Computed values

Task: estimate the LDA result for Sc3Ta3Al2N2 in Amm2.
Answer: D(E) averaged from about 0.4 eV below to about 0.4 eV above EF 0.574 states/eV per atom

Task: estimate the LDA result for a nanosheet of GaS in P63mc (number of layers: 1).
Answer: CBM depth below vacuum 3.81 eV

Q: What does PBE give for the (11-20) surface of InGaPSb in P3m1 (4.2 Å film) (remark: doubtful: it includes the strain energy of another functional's geometry)?
A: The specific surface energy is 0.19 J/m^2.

Task: estimate the CHGNet 0.3.0 (machine-learned potential) result for MnBiRu2O6 in R3 (remark: doubtful: it relaxed to a cell whose proportions differ from the given one's by over 8%).
Answer: GH 26.13 GPa, polycrystalline Young's modulus (Hill) 73.50 GPa, C11 191.8 GPa, C12 141.2 GPa, C13 107.2 GPa and C33 134.1 GPa

Q: What does revTPSS give for natisite-type Li2TiSiO5?
A: The average electron effective mass is 1.99 m₀.

Task: estimate the LDA result for C_{Si}[0] (site 4 of 5) in SnSi5C6 in P3m1 (48-site supercell, all Δμ = 0 relative to the elemental phases) (remark: doubtful: it includes the strain energy of another functional's geometry).
Answer: formation energy 4.59 eV

Task: estimate the LDA result for Ga4As3P in P-43m.
Answer: K0 77 GPa

Q: What does PBEsol give for a (010) thin film of CoCuSi2 (thickness t ≈ 11 Å (ordered-cell indices), Ag substitution at the outermost Cu sites)?
A: The work function Φ is 3.72 eV.

Q: What does PBEsol give for the (001) surface of scheelite-type YAsO4 (slab thickness = 11.1 Å)?
A: The ionization energy is 7.41 eV.

Q: What does PBEsol give for S_{N} (site 1 of 3) in In3GaN3As in Cm (ε_biaxial = +1%, strain plane (11-20) in the ordered-cell basis, S doping level 16.7%)?
A: The a is 6.245 Å, the b lattice parameter is 3.612 Å, the unit-cell parameter c is 12.43 Å, the average distance from the impurity site to the 4 nearest atoms is 2.532 Å and the lattice volume change on a per-atom basis is 2.440 %.

Task: estimate the r2SCAN result for the (10-10) surface of hcp Hf in P63/mmc (13.9 Å film).
Answer: work function Φ 3.91 eV
As measured, Hf (P63/mmc) has a work function of 3.53 eV (Richardson plot, bulk metal, thermionic emission).

Task: estimate the r²SCAN+D3(BJ)-ATM result for SnGe2S3Se3 in P31m.
Answer: enthalpy of formation -0.31 eV atom⁻¹

Task: estimate the PBE0+D4 result for the (11-20) surface of InGaZnO4 in R3m (slab thickness = 6.7 Å).
Answer: ionization energy 7.72 eV

Task: estimate the PBE result for the (001) surface of CuS2 in Pa-3 (slab thickness = 5.7 Å).
Answer: work function Φ 5.17 eV

Task: estimate the PET-OMat-S (machine-learned potential) result for N_{i}[0] in β-Ge3N4 (N-rich environment, 42 atoms per supercell).
Answer: formation energy 4.53 eV

Q: What does PBE give for NiCuAl3 in P3m1?
A: The a is 4.104 Å and the unit-cell parameter c is 4.932 Å.

Task: estimate the PBE result for HfGeSn4N8 in Pm (remark: doubtful: it includes the strain energy of another functional's geometry).
Answer: enthalpy of formation 0.03 eV atom⁻¹

Q: What does PBE0@PBE give for the (010) surface of Ga4AlAs5 in Cm (slab thickness = 4.1 Å)?
A: The CBM depth below vacuum is 3.10 eV.

Task: estimate the PBE result for V_{In}[0] (site 2 of 2) in Sc4In3N7 in C2/m (cell size N_atoms = 42) (remark: doubtful: the moment doesn't fit the electron count, so bands are partly filled on this k-mesh).
Answer: net μ_spin per cell 2.289 Bohr magnetons and largest on-site spin moment 0.249 Bohr magnetons

Task: estimate the PBE0 result for In2SeS in Pmn21 (remark: doubtful: it includes the strain energy of another functional's geometry).
Answer: mixing energy relative to InS and InSe in the Pnnm structure 5.007 meV/atom

Task: estimate the PBE+D3(BJ) result for P substituting for S in In2Ga2SSe3 in P3m1 (1 in 4).
Answer: substitution energy E_sub 1.51 eV

Task: estimate the PBE result for the (11-20) surface of CoPtSi4 in R-3m (3.9 Å film).
Answer: work function Φ 4.72 eV

Task: estimate the PBEsol result for N_{S} (5-fold site) in a sheet of Sb4S3Te3 (1-in-6 replacement) (remark: doubtful).
Answer: work function Φ 5.08 eV

Task: estimate the PBE+D3 result for CaBe2AsP in C2/m.
Answer: orientationally averaged effective hole mass (harmonic average) 0.238 m₀ and mixing energy relative to CaBe2P2 and CaBe2As2 in the P-3m1 structure 3.628 meV/atom

Task: estimate the PBEsol result for the (110) surface of ZrHfN2 in P4/mmm (9.1 Å film).
Answer: avg. NN distance rNN 2.199 Å, slab thickness between the outermost nuclei 6.939 Å and separation of the closest pair of atoms 2.120 Å

Q: What does PBEsol give for MoB2 in P63/mmc?
A: The D(E) averaged from about 0.2 eV below to about 0.2 eV above EF is 0.207 states/eV per atom, the GH is 226.4 GPa, the polycrystalline Young's modulus (Hill) is 542.3 GPa, the C11 is 521.5 GPa, the C12 is 203.0 GPa and the C13 is 96.39 GPa.
When MoB2 (phase not stated) is measured, the Young's modulus is 569 GPa.

Q: What does MS2 give for the (100) surface of tetragonal HfO2 (slab thickness = 3.6 Å)?
A: The CBM depth below vacuum is 2.10 eV.
Experiment gives HfO2 (phase not stated) an electron affinity of 2.5 eV.

Q: What does PBEsol give for gamma''-FeN?
A: The enthalpy of formation is -0.30 eV atom⁻¹.

Task: estimate the PBEsol result for Ge3Si3N8 in P-6.
Answer: cell volume per atom 11.5 Å^3/atom

Q: What does r²SCAN+rVV10 give for a nanosheet of MnBiSbTe4 in R3m (number of layers: 1)?
A: The net magnetization is 0.71 μ_B/atom.

Task: estimate the PBEsol result for TaMoN2 in P-3m1.
Answer: enthalpy of formation -0.89 eV atom⁻¹

Q: What does PBE give for the (010) surface of WP2 in Cmc21 (16.6 Å film)?
A: The specific surface energy is 1.43 J/m^2.